LaY3N4 [Cmmm], +1% biaxial strain in the (001) plane; DFT (PBEsol); strain energy per atom: 3.152 meV per atom; average in-plane normal stress (+ tensile, − compressive): 3.322 GPa
TaWGe2 [P4/mmm]; DFT (PBE); crystallographic density Dx: 11.99 g cm⁻³; average nearest-neighbor distance: 2.601 angstrom; unit-cell parameter a: 3.684 angstrom; cell parameter along the c axis: 5.203 angstrom; average Ge-site bond length (6 nearest neighbors): 2.604 angstrom
Ta2NbAl9 [C2/m]; MACE-MPA-0 (machine-learned potential); bulk modulus B0: 161 GPa
TiVCo2Si2 [P21/m], -2% biaxial strain in the (001) plane; DFT-LDA (remark: doubtful: the average over energy may be far from the value at the Fermi level itself, and can even change the other way); near-Fermi-level density of states (DOS, window half-width ≈ 0.4 eV): 0.749 states/eV per atom
AlB2N3 [C2/m]; DFT-LDA (remark: doubtful: it includes the strain energy of another functional's geometry); enthalpy of formation: -1.21 eV per atom
GaAl2PAs2 [P3m1], -0.5% uniaxial strain along [0001]; DFT (PBEsol); static dielectric constant κ: 12.3
NbTi3Si2Ge2 [Pmm2], +1.6% biaxial strain in the (001) plane; PET-MAD-S 1.6 (machine-learned potential); V/N: 15.8 Å³/atom
PtNiAl [P3m1]; EAM (force field) (remark: doubtful: it relaxed to a cell whose proportions differ from the given one's by over 8%); lowest ω_opt(Γ) (< 0 if imaginary): 87.45 1/cm